| Crystal | Case | Method | Remark | log₁₀ of uptake rate on oxidized W over SiOCH (lower limit, 150 °C) | Upper limit of log10 of the uptake rate on oxidised W over that on SiOCH at 150 °C |
|---|---|---|---|---|---|
| amorphous WO3 with 4.1 OH per nm² (a model of tungsten's native oxide) versus methylated amorphous SiO2 (a model of SiOCH), with 2.8 Si-CH3 and 1.4 OH per nm² | initial uptake of bis(ethylcyclopentadienyl)ruthenium after the inhibitor bis(dimethylamino)dimethylsilane (100 Pa; a layer with a one-molecule gap in each cell wherever it stays, which leaves SiOCH with none), under 10 Pa of precursor | transition-state theory on optB88-vdW//r2SCAN+rVV10 (no better than guessing on published processes) | r2SCAN+rVV10 missed its lab check on sticking probabilities; first steps on ideal surfaces, not a film's selectivity; one patch of a glass that a learned potential made; the limits are for a further step that takes 1 s or no time; the slab may have a lower form; this approach missed its lab check on selectivity; uptake on SiOCH may be too high; uptake on oxidised W is rough | 2.3 | 18.1 |